Simulation summary

Ti2AlN (space group P63/mmc), Na migration by the vacancy mechanism, on Al's site, paired with a vacancy of Al | DFT-r2SCAN (remark: not checked against measurements; activation energies built on it missed their lab check) | activation energy for migration within the (001) plane: 0.75 eV | E_saddle,max (solute hops) − E_min (solute–vacancy pair): 0.38 eV
orthorhombic IrSi (space group Pnma, no. 62), vacancy-mediated migration of Rh, from Rh_Si plus V_Si, ground-state pair has Rh moved to the Ir sublattice, lattice parameters b < a < c | DFT-r2SCAN (remark: not checked against measurements; an upper bound; activation energies built on it missed their lab check) | activation energy for migration in the [010] direction: 0.79 eV | Em (3D), upper bound: 1.96 eV | E_saddle,max (solute hops) − E_min (solute–vacancy pair): 0.26 eV
cubic AlIr (space group Pm3̄m, no. 221), vacancy-mediated migration of Hf, starting from an Hf_Ir–V_Ir pair, whose minimum-energy arrangement puts Hf on the Al sublattice | DFT-r2SCAN (remark: not checked against measurements; the ideal crystal is unstable in this method; an upper bound; activation energies built on it missed their lab check) | migration energy for three-dimensional diffusion: 4.47 eV | E_saddle,max (solute hops) − E_min (solute–vacancy pair): 2.07 eV
TiSi2 (space group Cmcm), Si migration by the vacancy mechanism, self-diffusion, axes a < c < b | DFT-r2SCAN (remark: not checked against measurements; activation energies built on it missed their lab check) | activation energy for migration within the (010) plane: 0.95 eV | Em (3D), upper bound: 1.78 eV
zinc-blende InP (space group F-43m), K migration by the interstitial mechanism, path: the lowest for long-range travel, charge +1 | DFT-HSE06 | activation energy for migration: 1.30 eV
tetragonal Si₂W (space group I4/mmm, no. 139), vacancy-mediated migration of Ga, Si-site substitutional–vacancy pair, vacancy also on the Si site | optB86b-vdW on r2SCAN geometries (remark: not checked against measurements; activation energies built on it missed their lab check) | activation energy for migration within the (001) plane: 0.63 eV | Em (3D), upper bound: 1.18 eV | E_saddle,max (solute hops) − E_min (solute–vacancy pair): 0.38 eV
rhombohedral AlLaO₃ (space group R3̄c, no. 167), diffusion of O-site S via O vacancies, path: the lowest for long-range travel, charge +2 | DFT-HSE06 (remark: an unconfirmed saddle; not checked against measurements) | activation energy for migration: 1.25 eV
cubic Al₃Sc (space group Pm3̄m, no. 221), vacancy-mediated migration of Bi, Al-site substitutional–vacancy pair, vacancy also on the Al site | DFT-r2SCAN (remark: not checked against measurements; activation energies built on it missed their lab check) | migration energy for three-dimensional diffusion: 1.30 eV | E_saddle,max (solute hops) − E_min (solute–vacancy pair): 0.83 eV
Os (space group P63/mmc), K migration by the vacancy mechanism, on Os's site, paired with a vacancy of Os | DFT-r2SCAN (remark: not checked against measurements) | activation energy for migration within the (001) plane: 3.36 eV | Em (3D), upper bound: 3.50 eV | E_saddle,max (solute hops) − E_min (solute–vacancy pair): 3.36 eV | solute–vacancy binding energy (positive = attractive): 1.73 eV
diffusion of the interstitial F along the coincidence interface of tetragonal MoSi2(110) with β-Si3N4(0001), 3:1 surface unit cells, twist angle 29.9°, in-plane strain in Si₃N₄ of 3.1% and 2.8% | DFT-PBEsol (remark: the same calculation in r2SCAN missed its lab check; an idealized interface; some host atoms leave their sites in the lowest form) | migration barrier Em, [1̄11] direction: 1.01 eV | Em in the plane, perpendicular to [1̄11]: 1.01 eV | lowest-direction migration energy relative to bulk: 0.77 eV | migration barrier in the easiest direction minus the bulk's, plus the segregation energy: -3.94 eV
cubic NiSi₂ (space group Fm3̄m, no. 225), vacancy-mediated migration of Co, Ni-site substitutional–vacancy pair, vacancy also on the Ni site | PBEsol on r2SCAN geometries (remark: not checked against measurements; an upper bound; activation energies built on it missed their lab check) | migration energy for three-dimensional diffusion: 3.80 eV | E_saddle,max (solute hops) − E_min (solute–vacancy pair): 3.79 eV
Ru2Al3 (space group I4/mmm), Ti migration by the vacancy mechanism, on Al's site, paired with a vacancy of Al | PBEsol on r2SCAN geometries (remark: not checked against measurements; a lower, disordered structure isn't counted; an upper bound; activation energies built on it missed their lab check) | activation energy for migration within the (001) plane: 0.89 eV | Em (3D), upper bound: 3.58 eV | E_saddle,max (solute hops) − E_min (solute–vacancy pair): 0.89 eV
cubic CZr (space group Fm3̄m, no. 225), interstitial Na (Naᵢ) diffusion | DFT-r2SCAN (remark: not checked against measurements) | migration energy for three-dimensional diffusion: 1.18 eV | solution energy at the highest saddle point, relative to bulk Na: 8.82 eV
hexagonal B₂Nb (space group P6/mmm, no. 191), vacancy-mediated migration of Be, Nb-site substitutional–vacancy pair, vacancy also on the Nb site | DFT-r2SCAN (remark: not checked against measurements; the ideal crystal is unstable in this method; activation energies built on it missed their lab check) | activation energy for migration within the (001) plane: 5.28 eV | Em (3D), upper bound: 7.36 eV | E_saddle,max (solute hops) − E_min (solute–vacancy pair): 5.28 eV
tetragonal CNTi₂ (space group I4₁/amd, no. 141), interstitial Ga (Gaᵢ) diffusion, alloy with an ordered atomic arrangement | PBEsol on r2SCAN geometries (remark: not checked against measurements) | activation energy for migration in the [100] direction: 1.57 eV | migration energy for three-dimensional diffusion: 2.26 eV | solution energy at the highest saddle point, relative to bulk Ga: 10.07 eV
diffusion of the pair of substitutional P and a vacancy on Si sites along the Σ5 (310)[001] symmetric tilt grain boundary in fluorite CoSi2 | DFT-PBEsol (remark: not checked against measurements; a path might leave an antisite behind; a lower path may exist) | migration barrier Em, [001] direction: 2.11 eV | lowest-direction migration energy relative to bulk: 0.23 eV | migration barrier in the easiest direction minus the bulk's, plus the segregation energy: -1.52 eV
hexagonal Hf (space group P6₃/mmc, no. 194), vacancy-mediated migration of Li, Hf-site substitutional–vacancy pair, vacancy also on the Hf site | DFT-r2SCAN (remark: not checked against measurements) | activation energy for migration within the (001) plane: 0.95 eV | Em (3D), upper bound: 1.04 eV | E_saddle,max (solute hops) − E_min (solute–vacancy pair): 0.67 eV | solute–vacancy binding energy (positive = attractive): 0.04 eV
diffusion of the pair of substitutional Cr and a vacancy on Ni sites in bulk CsCl-type NiAl | DFT-PBEsol (remark: not checked against measurements) | diffusion barrier: 2.74 eV
tetragonal NW₂ (space group I4₁/amd, no. 141), interstitial Co (Coᵢ) diffusion | PBEsol on r2SCAN geometries (remark: not checked against measurements; the host's order may not be its lowest; a lower, disordered structure isn't counted) | migration energy for three-dimensional diffusion: 2.18 eV | solution energy at the highest saddle point, relative to bulk Co: 5.22 eV
tetragonal AlN₂Ti (space group I4₁/amd, no. 141), vacancy-mediated migration of Bi, ordered alloy, substitutional on the N site, paired with a N vacancy | optB86b-vdW on r2SCAN geometries (remark: not checked against measurements; activation energies built on it missed their lab check) | activation energy for migration within the (001) plane: 3.44 eV | Em (3D), upper bound: 3.50 eV | E_saddle,max (solute hops) − E_min (solute–vacancy pair): 2.51 eV